compound	symmetry	functional	result
(0001)-oriented rhombohedral GaRh₄Sc₃ surface	R-3m, No. 166	r2SCAN	surface energy σ 2.03 J/m2
orthorhombic Al₂SeTe₂	Imm2, No. 44	r2SCAN+rVV10	ρ 4.32 g/cm³; E_compound − E_competing phases 23 meV atom⁻¹; E_coh per atom 3.70 eV per atom